Crystal, Space group, Functional, Remark, Highest-frequency Γ mode without LO–TO splitting [cm⁻¹]
LiMnSb, "P4/nmm, No. 129", r²SCAN, without LO-TO splitting, 308
AlPSe4, "C2/c, No. 15", r2SCAN+rVV10, without LO-TO splitting, 480
In7IrVO8, "F-43m, No. 216", r2SCAN+U, without LO-TO splitting, 708
Na2Ba2UO2S4, P-1, r²SCAN, without LO-TO splitting, 680
La2ScGaO6, P21/c, r²SCAN, without LO-TO splitting, 690
Tl2SbF5, "Cmcm, No. 63", r2SCAN+rVV10, without LO-TO splitting, 517
Ce2RhIn8, "P4/mmm, No. 123", r²SCAN, without LO-TO splitting, 179
InAsSe3, "C2/m, No. 12", r2SCAN+rVV10, without LO-TO splitting, 284
CuMgAs2O7, "P21/c, No. 14", r²SCAN, without LO-TO splitting, 963
Co3FeSe4, "Cm, No. 8", r²SCAN, has imaginary modes; without LO-TO splitting, 276
ZnNiCoF6, "P-31c, No. 163", r2SCAN+U, without LO-TO splitting, 500
Ag2Mn(BO3)2, "R-3, No. 148", r2SCAN+U, without LO-TO splitting, 1207
Ti3O5, C2/m, r2SCAN+U, without LO-TO splitting, 752
SrAg2SeS, "I4cm, No. 108", r2SCAN+rVV10, has imaginary modes; without LO-TO splitting, 222
KMn(CO3)F, P-6c2, r2SCAN+U, without LO-TO splitting, 1446
Y3Ga5TiO14, "P321, No. 150", r²SCAN, has imaginary modes; without LO-TO splitting, 763
CuNiFe4O8, "C2/m, No. 12", r2SCAN+U, without LO-TO splitting, 694
Gd3NbO7, "P-1, No. 2", r²SCAN, without LO-TO splitting, 850
MgCdSe2, "I-42d, No. 122", r2SCAN+rVV10, without LO-TO splitting, 297
MgFeCrO4, P4122, r2SCAN+U, without LO-TO splitting, 715
K2Ag4S3, C2/m, r²SCAN, without LO-TO splitting, 260
iron(III) arsenate (FeAsO4), "P-1, No. 2", r2SCAN+U, without LO-TO splitting, 898
C8H18Cl4Si2, "P-1, No. 2", r2SCAN+rVV10, without LO-TO splitting, 3102
Ag2MnAlTe4, "I-4, No. 82", r2SCAN+rVV10, without LO-TO splitting, 302
SrCo2Fe(PO4)3, Imma, r2SCAN+U, without LO-TO splitting, 1106
EuGaSn, "P63/mmc, No. 194", r²SCAN, without LO-TO splitting, 198
NaSc(BH4)4, "Cmcm, No. 63", r²SCAN, has imaginary modes; without LO-TO splitting, 2594
B33 titanium nickelide, "Cmcm, No. 63", r²SCAN, without LO-TO splitting, 256
CrH2P3O10·2H2O, "P2/c, No. 13", r2SCAN+U+rVV10, has imaginary modes; without LO-TO splitting, 3736
NbIr, "P4/mmm, No. 123", r²SCAN, has imaginary modes; without LO-TO splitting, 206
ScCr6Ge6, "Amm2, No. 38", r²SCAN, without LO-TO splitting, 342
Tl2B2Se7, "C2/c, No. 15", r2SCAN+rVV10, without LO-TO splitting, 657